Computed values

| crystal | symmetry | case | method | result |
|---|---|---|---|---|
| Cd3Hg3S3TeSe2 | P31m | (10-10) surface, 19.3 Å film | PET-MAD-S 1.6 (machine-learned potential) | surface energy 0.24 J/m2 |
| BaSrF4 | P4/nmm | - | PBEsol | energy of formation -3.89 eV/atom |
| rhombohedral CdO3Sn | - | - | PBEsol | volume 13.0 Å³/atom |
| tetragonal N3Ti2Zr | I4/mmm | (110) facet, film 8.7 angstroms in thickness | LDA | work function 2.90 eV |